{"formula": "ordered PdGe₀.₂₅Si₀.₇₅", "sg": "Pm", "case": "+2.4% biaxial strain in the (001) plane", "xc": "PBE", "density of states within about 0.2 eV of the Fermi energy [states/eV per atom]": 0.247, "ΔE vs. the undeformed cell [meV per atom]": 10.11, "average in-plane normal stress (+ tensile, − compressive) [GPa]": 4.297}
{"formula": "HfTiCN", "sg": "P4/mmm", "case": "-1.6% biaxial strain in the (100) plane", "xc": "SevenNet-l3i5 (machine-learned potential)", "cell volume per atom [Å3/atom]": 11}
{"formula": "Ga₂Sc₅N₇", "sg": "R3̄m", "xc": "WC", "enthalpy of formation [eV/atom]": -1.8}
{"formula": "SnTiPbSrO₆", "sg": "P4/nmm", "xc": "MACE-MPA-0 (machine-learned potential)", "highest Γ-point phonon frequency of the simulation cell [cm^-1]": 792.9, "total energy with respect to the F4̄3m-ordered phase [meV per atom]": 3.476}